Computed values

When an arsenic substitutional on sulfur in Li6S2Se (C2/m) (1 of 8 replaced) is calculated with r2SCAN, the substitution energy E_sub is 3.51 eV.
When a calcium substitutional on silver (site 2 of 2) in silver thiophosphate (Pmn2_1) (1 of 12 replaced) is calculated with r2SCAN, the substitution energy E_sub is -2.20 eV.
We ran LAK on P substituting for S in W2SSeTe2 (P3m1) (1 in 4) (remark: doubtful: it includes the strain energy of another functional's geometry) and found that its substitution energy E_sub is 1.38 eV.
When a lutetium substitutional on tantalum in TaMoN (P4/nmm) (1 of 8 replaced) is calculated with PBEsol, the substitution energy E_sub is -0.97 eV.
We ran r2SCAN on a phosphorus substitutional on oxygen (site 1 of 2) in La3YO6 (R-3) (1 of 24 replaced) and found that its substitution energy E_sub is 6.99 eV.
When Sn substituting for Si in Cu2CdSiSe4 (Pmn21) (1 in 4) is calculated with PBEsol, the substitution energy E_sub is 0.38 eV.
We ran SevenNet-l3i5 (machine-learned potential) on a tungsten substitutional on niobium in NbNi5 (F-43m) (1 of 4 replaced) and found that its substitution energy E_sub is 1.36 eV.
We ran AM05 on Pt substituting for Cd in CdCN2 (R-3m) (1 in 16) (remark: doubtful: it includes the strain energy of another functional's geometry) and found that its substitution energy E_sub is 3.17 eV.
When a vanadium substitutional on manganese in manganese monoboride (I4_1/amd) (1 of 16 replaced) is calculated with PET-OMat-S (machine-learned potential), the substitution energy E_sub is -0.43 eV.
When a copper substitutional on manganese in Heusler Co2MnGa (1 of 8 replaced) is calculated with MACE-MPA-0 (machine-learned potential), the substitution energy E_sub is 0.87 eV.
When Cl substituting for O (next to 2 Al, 1 Fe and 1 Mg) in MgFeAlO4 (Imma) (1 in 16) is calculated with r2SCAN, the substitution energy E_sub is 3.17 eV.
We ran PBEsol on a gallium substitutional on tin (4-fold site) in BaIr2Sn2 (Cmme) (1 of 12 replaced) and found that its substitution energy E_sub is 0.06 eV.
When a titanium substitutional on tantalum in TaIr5Al4 (P4/mmm) (1 of 4 replaced) is calculated with HSE06 (remark: doubtful), the substitution energy E_sub is -0.15 eV.
We ran r2SCAN+D3(BJ)-ATM on a bismuth substitutional on selenium in a sheet of ZrSeTe (1 of 12 replaced) (remark: doubtful) and found that its substitution energy E_sub is 2.57 eV.
When Al substituting for In in MgCu4In (F-43m) (1 in 4) is calculated with HSE06, the substitution energy E_sub is 0.09 eV.
We ran PBEsol on a molybdenum substitutional on cadmium in cinnabar-phase cadmium telluride (1 of 12 replaced) and found that its substitution energy E_sub is 2.46 eV.